We ran r2SCAN meta-GGA on an unsupported Ø 0.42 nm nanowire with [10-10] axial orientation, made of titanium (Ti) (space group P63/mmc, No. 194) (4 atoms/cell) (remark: not checked against measurements; magnetic here, unlike the bulk, perhaps spuriously) and found that its excess energy over the bulk crystal (0 K) is 2.316 eV/atom and its excess energy per nominal surface area (0 K) is 2.23 J/m².
When an isolated 0.8 nm thick (11-20) slab of Ni2Al3 (space group P-3m1, No. 164) (4-layer slab) is calculated with PBEsol on rescaled r2SCAN geometries (remark: not checked against measurements), the excess energy over the bulk crystal (0 K) is 0.394 eV/atom and the excess energy per nominal surface area (0 K) is 1.87 J/m².
We ran r2SCAN meta-GGA on an unsupported Ø 0.82 nm nanowire with [100] axial orientation, made of hafnium disilicide (HfSi2) (space group Cmcm, No. 63) (12 atoms per unit cell, composition Hf4Si8) (remark: not checked against measurements; partly reconstructed from the ideal cut) and found that its excess energy over the bulk crystal (0 K) is 1.013 eV/atom and its excess energy per nominal surface area (0 K) is 2.06 J/m².
When an unsupported Ø 0.96 nm nanowire with [100] axial orientation, made of OsAl (space group Pm-3m, No. 221) (16 atoms per unit cell, composition Al8Os8) is calculated with PBEsol on rescaled r2SCAN geometries (remark: not checked against measurements; partly reconstructed from the ideal cut), the excess energy over the bulk crystal (0 K) is 1.029 eV/atom and the excess energy per nominal surface area (0 K) is 2.93 J/m².
We ran r2SCAN meta-GGA on an isolated 0.98 nm thick (100) slab of triniobium aluminide (Nb3Al) (space group Pm-3n, No. 223) (7 atomic layers thick, with two Al/Nb-terminated surfaces) (remark: not checked against measurements; magnetic here, unlike the bulk, perhaps spuriously) and found that its excess energy over the bulk crystal (0 K, surplus atoms referred to Al metal) is 0.448 eV/atom and its excess energy per nominal surface area (0 K, surplus atoms referred to Al metal) is 1.99 J/m².